- Cs2SiF6 in Fm-3m, +2% biaxial strain in the (111) plane: GLLB-SC calculated band-gap energy 13.25 eV
- ordered Na₀.₈Li₀.₂I in #166: mBEEF calculated band-gap energy 4.87 eV
- TiTaIrNi5 in Pmm2, -1.5% biaxial strain in the (010) plane: DFT-HSE06 calculated band-gap energy 0.00 eV
- Ir4CuPt3 in Fmm2: DFT-PBEsol calculated band-gap energy 0.00 eV
- Pb₂ZnO₂Cl₂ in #12: MGGAC calculated band-gap energy 3.07 eV
- SnS2O8 in C2/m: DFT-HSE06 calculated band-gap energy 4.87 eV
- Mg2ScNi9 in R-3m: DFT-PBEsol calculated band-gap energy 0.00 eV
- RbInAsH in #186: DFT (LDA) calculated band-gap energy 0.52 eV